DFT results

Q: What does DD-PBE0 give for a-InGaZnO (In:Ga:Zn = 5:1:6) with one O atom replaced by Cl (mean over sites) (remark: a learned potential made the glass; not checked against measurements; some sites trap no further electrons; some of its traps are shallow in r2SCAN, and may ionise in a larger cell)?
A: The Ec − ε(+/-) is -0.62 eV.

Task: estimate the HSE06 hybrid DFT result for Cᵢ–Au_Si in silicon-I (charge -2, spin 1/2, about Cs symmetry, nucleus: Si with 4 Si at 2.30 to 2.36 Å, 3.35 Å from the atom with the most spin, mean of 2 alike) (remark: the isotropic part lacks core polarization).
Answer: ²⁹Si principal hyperfine coupling constant (smallest in magnitude) -40.9 MHz, ²⁹Si hyperfine parameter A2 (principal values ordered by magnitude) -41.7 MHz and ²⁹Si principal hyperfine coupling constant of largest magnitude -59.2 MHz

Q: What does transition-state theory on r²SCAN+rVV10 give for the reaction O-H* + MgCp2 → O-Mg(C5H5)* + CpH (first ligand exchange) on hydroxylated MgO(111), with 13.1 bridging OH per nm² (0.91 nm² cell) (remark: this method missed its lab check on barriers; a higher saddle may lie on the way; crowded by its periodic images)?
A: The common logarithm of the rate constant in s⁻¹ for the adsorbed reactant to cross the barrier at 100 °C is 2.0, the common logarithm of the rate constant in s⁻¹ for the adsorbed reactant to cross the barrier at 200 °C is 4.3, the common logarithm of the rate constant in s⁻¹ for the adsorbed reactant to cross the barrier at 300 °C is 5.8 and the common logarithm of the rate constant in s⁻¹ for the adsorbed reactant to cross the barrier at 400 °C is 6.9.

Task: estimate the ωB97M-V//ωB97X-D3(BJ) result for electron-impact ion-pair formation from gas-phase HfCl₂(NH₂)₂ yielding HfCl₂(NH₂)⁺ and NH₂⁻ (remark: not checked against measurements).
Answer: 0 K thermochemical threshold energy 11.05 eV

Task: estimate the scalar-relativistic LDA result for a free pair of neutral sodium and palladium atoms (lowest electronic state found, relative to the separate atoms) (remark: not checked against measurements).
Answer: interaction energy at a separation of 1.8 Å 0.895 eV, interaction energy at a separation of 2 Å -0.605 eV and interaction energy at a separation of 2.2 Å -1.320 eV

Task: estimate the r²SCAN+rVV10//rev-vdW-DF2 result for CH₂NH₂* → CHNH₂* + H* on the Si-terminated NbSi₂(101̄2) surface (remark: not checked against measurements; the surface itself rearranges).
Answer: reaction energy with each species adsorbed separately 0.23 eV

Task: estimate the LDA on rescaled PBEsol geometries result for the step along [011] on the (100) surface of Rh (Fm-3m) (unreconstructed, one layer high, from the vicinal (3 -1 1) surface with terraces 4.0 Å wide) (remark: such dipoles came out smaller than the few measured ones).
Answer: electric dipole moment of one repeat length of step (positive for work function change ΔΦ < 0) 0.094 D

Task: estimate the r2SCAN meta-GGA result for an In atom (with a share of the trapped electrons; neighbours O at 2.13, 2.15 and 2.17 Å; nearest metal Zn at 2.71 Å; 2.02 Å from the defect) at an O vacancy holding one H (charge -1; as H on metal; the missing O was bonded to 2 In, 1 Ga and 1 Zn; nearest metals Zn at 1.8 Å, Ga at 1.9 Å, In at 2.0 Å, In at 2.6 Å and In at 3.8 Å) in a-InGaZnO₄ at a low density of 5.24 g/cm³ (remark: not checked against measurements; a learned potential made the glass; it may ionize in a larger cell; metals trap two of the electrons, and in HSE06 such forms are almost never as stable as charge +1; without the cell's charged background, about 0.2 eV higher per unit of positive charge; with the core hole its sign may differ).
Answer: initial-state contribution to the In 1s binding energy shift from the average over In atoms in the defect-free film -0.11 eV and In 1s BE shift (initial state only, same atom, defective minus pristine) -0.45 eV

Q: What does r²SCAN-D4//ωB97X-D3(BJ) give for the gas-phase dissociative electron attachment e⁻ + GeMe2I2 → GeMe2I + I⁻ (remark: not checked against measurements)?
A: The 0 K thermochemical threshold energy is -0.16 eV.

Q: What does ωB97X-D3(BJ) give for the gas-phase abstraction Cu(iPr-amd) + H → Cu(CH3CH(CH3)NC(CH3)NC(CH3)CH3) + H2 (iPr-amd: N,N'-diisopropylacetamidinate)?
A: The bond length r(C–H) (reactant 1, reacting bond) is 1.11 Å, the Mayer's bond order for the reacting carbon-hydrogen bond in the first-listed reactant is 0.90, the Hirshfeld atomic charge on copper in reactant 1 is 0.36 e and the Hirshfeld partial charge on C at the reaction center of the first reactant is -0.01 e.

Q: What does LAK on r²SCAN geometries give for GaN (P63mc) with Sn on 6.25% of the Ga sites (2.7×10²¹ cm⁻³) (periodic array of neutral dopants, at the undoped r2SCAN lattice, no spin-orbit coupling) (remark: the same calculation in HSE06 missed its lab check)?
A: The calculated change in Eg on adding as many electrons to the undoped host in jellium is -0.051 eV, the blue shift of the absorption edge of the undoped host at the same electron concentration in jellium is 2.135 eV, the optical effective mass of the undoped host with the same number of electrons added in a jellium background is 0.625 m0 and the intraband plasma frequency of the pure host at equal electron doping with a homogeneous neutralizing background is 2.46 eV.

Q: What does r²SCAN with HSE06 band edges give for Sn_Zr in tetragonal zirconium oxide (remark: such peaks were too low in GaN)?
A: The photoluminescence peak energy for radiative recombination of a valence-band hole with the defect in charge state -2 is 3.01 eV.

Task: estimate the HSE06 on r²SCAN geometries result for an O vacancy (charge +1; the missing O was bonded to 4 In; nearest metals In at 2.2 Å, In at 2.3 Å, In at 2.3 Å, In at 2.4 Å and In at 3.6 Å) in amorphous indium gallium oxide with an atomic In:Ga ratio of 3:1 (remark: not checked against measurements; a learned potential made the glass; it may ionize in a larger cell; this form is never the stable one in HSE06).
Answer: standard deviation of the complete electron paramagnetic resonance line shape from hyperfine coupling to indium, gallium and hydrogen nuclei 136.8 mT, rms width of the whole ESR spectrum from In, Ga and H hyperfine coupling with the dominant nucleus omitted 88.9 mT and effective fraction of the ~180-atom cell over which the spin is delocalised (participation ratio) 0.117

Task: estimate the transition-state theory on rev-vdW-DF2//r²SCAN+rVV10 result for AsH3 adsorbed on amorphous Al2O3 with 7.2 OH per nm² (1.11 nm² cell) (remark: not checked against measurements; one patch of a glass that a learned potential made; the slab has a lower form).
Answer: Arrhenius activation energy of molecular desorption at 250 °C 0.22 eV, log10(k_des/s⁻¹) for molecular desorption at 150 °C 12.3 and log10(k_des/s⁻¹) for molecular desorption at 250 °C 12.8

Task: estimate the r²SCAN-D4//ωB97X-D3(BJ) result for the gas-phase dissociative electron attachment e⁻ + MoBr3 → MoBr2 + Br⁻ (remark: not checked against measurements).
Answer: 0 K thermochemical threshold energy 0.10 eV

Task: estimate the r2SCAN meta-GGA result for Cᵢ–As_Si in 4H-silicon carbide (4H polytype, charge -1, on the Si site with 4 C at 1.89 to 1.90 Å).
Answer: Bader effective charge of an individual Si atom at a distance of 3.3 Å from the defect center 2.77 e, mean Bader charge per atom for 2 Si atoms lying 3.6 Å from the defect center 2.75 e, Bader effective charge of an individual C atom at a distance of 4.4 Å from the defect center -2.74 e and Bader effective charge of an individual C atom at a distance of 4.5 Å from the defect center -2.76 e

Task: estimate the LAK on r²SCAN+rVV10 geometries result for 2H-stacked MoSe₂ (P63/mmc) in which rhenium substitutes for 3.12% of the molybdenum atoms (impurity density 5.0×10²⁰ cm⁻³) (bulk layered crystal, periodic array of neutral dopants, at the undoped r2SCAN+rVV10 lattice, no spin-orbit coupling) (remark: not checked against measurements; the mass is rough, as the band is strongly mixed).
Answer: doped-to-undoped band velocity ratio at the Fermi surface, corrected for supercell band folding 0.98

Task: estimate the r2SCAN meta-GGA result for an O atom (bonded to 2 In, 1 Ga and 1 Zn; 3.90 Å from the defect) at an O vacancy (charge +2; the missing O was bonded to 3 In and 1 Ga; nearest metals In at 2.1 Å, In at 2.5 Å, In at 2.5 Å, Ga at 2.8 Å and Ga at 3.7 Å) in amorphous In-Ga-Zn oxide (In:Ga:Zn = 3:2:1) (remark: such values missed their lab check; a learned potential made the glass).
Answer: ¹⁷O quadrupole coupling constant (C_Q) -2.74 MHz and quadrupole asymmetry parameter η 0.35

Q: What does RPBE//rev-vdW-DF2 give for the reaction Co(Me-amd)2* → Co(CH3NC(CH3)NCH2)(Me-amd)* + H* on Co(0001) (Me-amd: N,N'-dimethylacetamidinate)?
A: The apparent activation energy relative to the gas-phase reactant is 1.11 eV.

Task: estimate the HSE06 ΔSCF on r²SCAN+rVV10 geometries result for a C atom (in C6H19N2Si, which has no bond to the surface; bonded to 3 H and Si; C-Si 1.86 Å) of reacted SiMe2(NMe2)2 (turned into C6H19N2Si (with H from the slab, with no bond to the surface)) on hydroxylated anatase TiO₂ (001) facet with 4.7 singly coordinated OH groups per nm² (coverage 0.78 per nm²) (remark: its lab check passed, but had no case like this; the real surface's full reconstruction is left out; other products may be lower).
Answer: C 1s XPS peak position on a binding-energy scale zeroed at the adsorbate-free surface's vacuum level and calibrated with one measured line 291.08 eV

Task: estimate the a collision-limit estimate on r²SCAN-D4//PBE0-D3(BJ) with Lindemann falloff result for the gas-phase reaction NbH3Cp2 → NbH3Cp + Cp (remark: not checked against measurements).
Answer: log10(k_max / s⁻¹) at 300 °C in 100 Pa N₂, with k_max an upper bound on the rate constant -18.7

Task: estimate the r2SCAN meta-GGA result for an O atom (bonded to 1 In, 1 Ga and 2 Zn; 2.93 Å from the defect) at an O vacancy (charge 0; the missing O was bonded to 1 In, 1 Ga and 2 Zn; nearest metals Zn at 1.8 Å, Ga at 2.1 Å, In at 2.5 Å, Zn at 2.6 Å and Zn at 2.9 Å) in amorphous In-Ga-Zn-O (In:Ga:Zn = 1:1:2) (remark: such values missed their lab check; a learned potential made the glass).
Answer: ¹⁷O quadrupole coupling constant (C_Q) -3.37 MHz and quadrupole asymmetry parameter η 0.84

Q: What does RPBE-D3//r²SCAN+rVV10 give for AlMe2Cl adsorbed on AlN(10-10), with one OH on each top Al and one H on each top N (coverage 1.08 per nm², intact) (remark: not checked against measurements; the surface is metastable, as it has a lower form)?
A: The ΔE_ads relative to ½ [Al(CH3)2Cl]2(g) is -0.90 eV.

Q: What does PBE0-D3(BJ)//ωB97X-D3(BJ) give for the V(SiH₃)Cl₂ + Cl⁻ channel of DEA to gaseous V(SiH₃)Cl₃ (remark: not checked against measurements)?
A: The 0 K thermochemical threshold energy is -0.10 eV.